{"formula": "BaCu4Sb2", "sg": "Cmmm", "xc": "DFT-r2SCAN", "heat of formation [eV atom⁻¹]": -0.3}
{"formula": "MgScCuPt", "sg": "P4mm", "xc": "DFT-HSE06", "remark": "doubtful: it includes the strain energy of another functional's geometry", "heat of formation [eV atom⁻¹]": -0.7}
{"formula": "YNb2Ni2", "sg": "I4/mmm", "xc": "DFT-HSE06", "heat of formation [eV atom⁻¹]": 0.0}
{"formula": "ScIn3O4Cl2Br2", "sg": "Fmm2", "xc": "DFT (LDA)", "heat of formation [eV atom⁻¹]": -2.0}
{"formula": "chalcopyrite-ordered Ga2AsSb", "xc": "SCAN+rVV10", "heat of formation [eV atom⁻¹]": -0.2}
{"formula": "MnFeSn2", "sg": "Fm-3m", "xc": "MS1", "heat of formation [eV atom⁻¹]": 0.2}
{"formula": "Ti6PtAu", "sg": "Pm-3", "xc": "DFT-PBEsol", "heat of formation [eV atom⁻¹]": -0.5}
{"formula": "Al2BiSe", "sg": "R-3m", "xc": "PBEsol+SOC", "remark": "doubtful: it includes the strain energy of another functional's geometry", "heat of formation [eV atom⁻¹]": -0.1}
{"formula": "Y2PdTe", "sg": "R3m", "xc": "DFT-r2SCAN", "heat of formation [eV atom⁻¹]": -1.2}
{"formula": "IrRhZn4Si2", "sg": "P-6m2", "xc": "DFT-PBEsol", "heat of formation [eV atom⁻¹]": -0.4}
{"formula": "RbNaAg4Au2S4", "sg": "C2/m", "xc": "BLYP", "heat of formation [eV atom⁻¹]": -0.5}
{"formula": "BaGeSb", "sg": "P-6m2", "xc": "DFT-HSE06", "heat of formation [eV atom⁻¹]": -0.6}
{"formula": "Ti3Mo", "sg": "Imma", "xc": "DFT-HSE06", "heat of formation [eV atom⁻¹]": 0.0}
{"formula": "Hf2N2Se", "sg": "P-3m1", "xc": "DFT-PBEsol", "heat of formation [eV atom⁻¹]": -1.7}
{"formula": "ScTi5", "sg": "P-62m", "xc": "RPA@r²SCAN", "heat of formation [eV atom⁻¹]": 0.0}
{"formula": "ScPtNiZn", "sg": "I-4m2", "xc": "SCAN+rVV10", "heat of formation [eV atom⁻¹]": -0.8}
{"formula": "Cs2KTlF4", "sg": "Cm", "xc": "DFT-r2SCAN", "heat of formation [eV atom⁻¹]": -2.6}
{"formula": "SrCa3S4", "sg": "P4/mmm", "xc": "SCAN", "heat of formation [eV atom⁻¹]": -2.5}
{"formula": "TiPtCu", "sg": "P4/nmm", "xc": "DFT-PBEsol", "heat of formation [eV atom⁻¹]": -0.6}
{"formula": "Mg3Se2Te", "sg": "Imm2", "xc": "DFT-PBEsol", "heat of formation [eV atom⁻¹]": -1.1}
{"formula": "TlInRuH6", "sg": "P312", "xc": "DFT (LDA)", "heat of formation [eV atom⁻¹]": -0.1}
{"formula": "MgAl2SiO6", "sg": "R-3", "xc": "DFT-HSE06", "remark": "doubtful: it includes the strain energy of another functional's geometry", "heat of formation [eV atom⁻¹]": -2.9}
{"formula": "Au4SrAs2", "sg": "R-3m", "xc": "DFT-r2SCAN", "heat of formation [eV atom⁻¹]": -0.3}
{"formula": "MnNi7", "sg": "Fm-3m", "xc": "MACE-MPA-0 (machine-learned potential)", "heat of formation [eV atom⁻¹]": -0.1}